Formula  Theory  Longest Hf-C bond length in the adsorbate [Å]  Longest C-C bond length in the adsorbate [Å]  Length of the Hf–O bond in the adsorbed state [Å]  Length of the C–O bond in the adsorbed state [Å]
Hf(CH3O)(MeCp)2(CH2) adsorbed on Si-terminated HfSi(210) (axes b < c < a)  rev-vdW-DF2  2.61  1.50  2.17  1.43